Q: What does HSE06+D3 give for an atomically thin sheet of bismuth sulfobromide in P2$_1$/m (5-layer slab)?
A: The electron affinity is 4.74 eV.

Q: What does HSE06 give for the (001) surface of Ca2BiF in P21/c (3.4 Å film)?
A: The electron affinity is 2.51 eV.

Q: What does LDA give for an atomically thin sheet of ordered GaSe$_{0.75}$S$_{0.25}$ in Cm (2-layer slab) (remark: doubtful)?
A: The electron affinity is 4.34 eV.

Q: What does HISS+SOC give for the (010) surface of AgCdAlTe3 in Cm (8.9 Å film)?
A: The electron affinity is 3.43 eV.

Task: estimate the r2SCAN result for the (11-20) surface of Li2ZrF6 in P-31m (7.5 Å film).
Answer: electron affinity 3.13 eV

Q: What does PBEsol give for the (001) facet of GdLuO$_3$ in Pnma (t$_{film}$ = 5.6 Å)?
A: The electron affinity is 2.77 eV.

Task: estimate the LDA result for the (010) facet of RbBr$_2$Cl in Cm (t$_{film}$ = 7.7 Å).
Answer: electron affinity 4.17 eV

Task: estimate the SOGGA result for the (100) facet of YBiV$_2$O$_8$ in I$\bar{4}$m2 (t$_{film}$ = 10.8 Å).
Answer: electron affinity 4.35 eV

Q: What does EV93 give for a slab cut parallel to the (100) plane of Sr$_2$ZnPAs (≈14-Å-thick layer, indices in the ordered crystal's lattice basis)?
A: The electron affinity is 2.03 eV.

Task: estimate the PBEsol+D3 result for the (100) surface of Cd5SeTe4 in Imm2 (9.1 Å film).
Answer: electron affinity 3.81 eV

Q: What does HSE12s give for the (100) facet of Sr$_2$HfTe$_4$ in Pbam (t$_{film}$ = 8.2 Å)?
A: The electron affinity is 3.33 eV.

Q: What does HSE12 give for the (110) surface of In6HgTe4 in P-1 (8.1 Å film) (remark: doubtful: this k-mesh is coarse for a metal)?
A: The electron affinity is 3.88 eV.